First-principles data

tantalum digermanide [I4/mmm, No. 139], on the lattice of MoGe2; HISS; density of states within about 0.2 eV of the Fermi level: 0.189 states/eV per atom; mean Fermi velocity: 10.99 10⁵ m/s
Ta7Ir [I4/mmm]; GGA-PBEsol; density of states within about 0.2 eV of the Fermi level: 0.672 states/eV per atom; shear modulus (Hill average): 90.77 GPa; Young's modulus (Hill average): 240.8 GPa; elastic constant C11: 349.4 GPa; elastic constant C12: 172.4 GPa; elastic constant C13: 176.9 GPa
Ti2CuIn [P4/mmm, No. 123], on the lattice of Ti2PdIn; r²SCAN; density of states within about 0.2 eV of the Fermi level: 0.592 states/eV per atom; mean Fermi velocity: 4.229 10⁵ m/s; spin polarisation near the Fermi level: 24.44 %
V4MgC2Sb [P-6m2, No. 187]; r²SCAN; density of states within about 0.2 eV of the Fermi level: 0.715 states/eV per atom
Hf4NiSi [I422, No. 97]; GGA-PBEsol; density of states within about 0.2 eV of the Fermi level: 1.105 states/eV per atom; shear modulus (Hill average): 36.35 GPa; Young's modulus (Hill average): 100.3 GPa; elastic constant C11: 194.3 GPa; elastic constant C12: 121.5 GPa; elastic constant C13: 122.7 GPa
CoCuSn4 [P4/mmm, No. 123]; HSE03; density of states within about 0.2 eV of the Fermi level: 0.361 states/eV per atom
TaNbC2 [Pmmn, No. 59]; GGA-PBEsol; density of states within about 0.2 eV of the Fermi level: 0.321 states/eV per atom; shear modulus (Hill average): 216.2 GPa; Young's modulus (Hill average): 532.9 GPa; Poisson's ratio (Hill average): 0.232; longitudinal speed of sound in a polycrystal: 7.422 km/s; transverse speed of sound in a polycrystal: 4.382 km/s
La4Cu3Zn [P4/mmm, No. 123], at 8 GPa; GGA-PBEsol; density of states within about 0.2 eV of the Fermi level: 1.069 states/eV per atom
SrGaN [P4/nmm], -1% uniaxial strain along [100]; GGA-PBEsol; density of states within about 0.2 eV of the Fermi level: 0.174 states/eV per atom; energy relative to the unstrained cell: 0.503 meV/atom; uniaxial stress, positive in tension: -0.903 GPa
ZnNbPt2 [P4/mmm, No. 123], on the lattice of MgNbPt2; LAK; density of states within about 0.2 eV of the Fermi level: 0.400 states/eV per atom
In2B2N2SbAs [Cm, No. 8]; HSE; density of states within about 0.2 eV of the Fermi level: 0.056 states/eV per atom
Mg3TiAg4 [P4/mmm], on the lattice of Mg3ScAg4; GGA-PBEsol; density of states within about 0.2 eV of the Fermi level: 0.632 states/eV per atom
Pd3TeS3Se2 [P3m1, No. 156]; r2SCAN+rVV10+SOC; density of states within about 0.2 eV of the Fermi level: 0.372 states/eV per atom
Y3ScPt4 [P4/mmm, No. 123]; vdW-DF3-opt2 (remark: doubtful); density of states within about 0.2 eV of the Fermi level: 0.518 states/eV per atom
Sc3TiRh2 [P4mm, No. 99]; r2SCAN+SOC; density of states within about 0.2 eV of the Fermi level: 1.196 states/eV per atom
HfTiMo2N4 [P2/m, No. 10]; GGA-PBEsol; density of states within about 0.2 eV of the Fermi level: 0.330 states/eV per atom; shear modulus (Hill average): 210.7 GPa; Young's modulus (Hill average): 519.2 GPa; Poisson's ratio (Hill average): 0.232; longitudinal speed of sound in a polycrystal: 7.898 km/s; transverse speed of sound in a polycrystal: 4.665 km/s